Q: What does r²SCAN give for orthorhombic CaAuZn2Al (Imm2, no. 44)?
A: The real dielectric function ε1(633 nm) is -16 and the ε2 at 633 nm is 16.

Task: estimate the r²SCAN+rVV10 result for rhombohedral Sr2CuAl (R3m, no. 160).
Answer: real dielectric function ε1(633 nm) -9.7 and ε2 at 633 nm 5.7

Q: What does r²SCAN give for tetragonal VMnRh4Ga2 (P4/mmm, no. 123)?
A: The real dielectric function ε1(633 nm) is 11 and the ε2 at 633 nm is 25.

Task: estimate the r²SCAN+rVV10 result for monoclinic Sn6SeS5 (C2/m, no. 12).
Answer: real dielectric function ε1(633 nm) 20 and ε2 at 633 nm 28

Task: estimate the r²SCAN result for La2Au6Ga3 (R-3c).
Answer: real dielectric function ε1(633 nm) -3.5 and ε2 at 633 nm 20

Task: estimate the r²SCAN result for orthorhombic Y6AuZn5 (Cmmm, no. 65).
Answer: real dielectric function ε1(633 nm) 1.2 and ε2 at 633 nm 16

Q: What does r²SCAN give for hexagonal Zr2Ir3Al (P63/mmc, no. 194)?
A: The real dielectric function ε1(633 nm) is -1.6 and the ε2 at 633 nm is 22.

Task: estimate the r²SCAN result for orthorhombic La2Zn2Sn (Cmmm, no. 65).
Answer: real dielectric function ε1(633 nm) -0.24 and ε2 at 633 nm 16

Q: What does r²SCAN give for orthorhombic YRuIn2 (Cmcm, no. 63)?
A: The real dielectric function ε1(633 nm) is 7.0 and the ε2 at 633 nm is 19.

Task: estimate the r²SCAN result for MgSi (Cmcm).
Answer: real dielectric function ε1(633 nm) 6.1 and ε2 at 633 nm 10

Task: estimate the r²SCAN result for SrPd2Ga3 (Cmcm).
Answer: real dielectric function ε1(633 nm) -0.69 and ε2 at 633 nm 19

Task: estimate the r²SCAN result for monoclinic TiPt8Zn2 (C2/m, no. 12).
Answer: real dielectric function ε1(633 nm) -1.5 and ε2 at 633 nm 35

Q: What does r²SCAN give for Cu3Ag (P4/nmm)?
A: The real dielectric function ε1(633 nm) is -12 and the ε2 at 633 nm is 6.8.

Q: What does r²SCAN+rVV10 give for rhombohedral SrSn2P2 (R-3m, no. 166)?
A: The real dielectric function ε1(633 nm) is 15 and the ε2 at 633 nm is 12.

Task: estimate the r²SCAN result for hexagonal YCuGe (P63/mmc, no. 194).
Answer: real dielectric function ε1(633 nm) -7.1 and ε2 at 633 nm 18

Q: What does r²SCAN give for cubic NbMo (Pm-3m, no. 221)?
A: The real dielectric function ε1(633 nm) is -3.3 and the ε2 at 633 nm is 20.

Task: estimate the r²SCAN result for monoclinic Ni3BAs (C2/m, no. 12).
Answer: real dielectric function ε1(633 nm) -1.7 and ε2 at 633 nm 22

Q: What does r²SCAN+U give for quadruple perovskite Cu3Mn4ThO12?
A: The real dielectric function ε1(633 nm) is 3.7 and the ε2 at 633 nm is 3.0.

Q: What does r²SCAN give for Sr2Pt5Zn5 (Pmmm)?
A: The real dielectric function ε1(633 nm) is -9.2 and the ε2 at 633 nm is 14.

Q: What does r²SCAN+rVV10 give for orthorhombic Sr2AgAs (Amm2, no. 38)?
A: The real dielectric function ε1(633 nm) is 12 and the ε2 at 633 nm is 16.

Task: estimate the r²SCAN result for cubic Sr2Ca6IrPt (Fm-3m, no. 225).
Answer: real dielectric function ε1(633 nm) -4.2 and ε2 at 633 nm 10

Q: What does r²SCAN give for monoclinic Ba2Sr2Ga3 (C2/m, no. 12)?
A: The real dielectric function ε1(633 nm) is -4.8 and the ε2 at 633 nm is 12.

Q: What does r²SCAN give for cubic LaUBe26 (F432, no. 209)?
A: The real dielectric function ε1(633 nm) is 2.6 and the ε2 at 633 nm is 16.

Q: What does r²SCAN give for monoclinic SrMg2Cu2 (C2/m, no. 12)?
A: The real dielectric function ε1(633 nm) is -13 and the ε2 at 633 nm is 7.1.

Q: What does r²SCAN+rVV10 give for orthorhombic Li4Ba3Sb4 (Immm, no. 71)?
A: The real dielectric function ε1(633 nm) is 12 and the ε2 at 633 nm is 2.9.

Task: estimate the r²SCAN result for hexagonal ZrBe2 (P6/mmm, no. 191).
Answer: real dielectric function ε1(633 nm) -6.6 and ε2 at 633 nm 12

Task: estimate the r²SCAN result for Y4IrCu3 (Pmm2).
Answer: real dielectric function ε1(633 nm) -5.6 and ε2 at 633 nm 14

Q: What does r²SCAN give for tetragonal Hf3Pd2Cu (P4/mmm, no. 123)?
A: The real dielectric function ε1(633 nm) is -9.8 and the ε2 at 633 nm is 11.

Task: estimate the r²SCAN result for TiSb2 (I4/mcm).
Answer: real dielectric function ε1(633 nm) 13 and ε2 at 633 nm 34

Task: estimate the r²SCAN result for tetragonal La2Pd2Pt4P (I4/mmm, no. 139).
Answer: real dielectric function ε1(633 nm) -1.5 and ε2 at 633 nm 13

Task: estimate the r²SCAN result for tetragonal LaNiPdGe2 (P4/nmm, no. 129).
Answer: real dielectric function ε1(633 nm) -0.14 and ε2 at 633 nm 12

Q: What does r²SCAN give for monoclinic Mg2PtGe (P21/m, no. 11)?
A: The real dielectric function ε1(633 nm) is -2.6 and the ε2 at 633 nm is 11.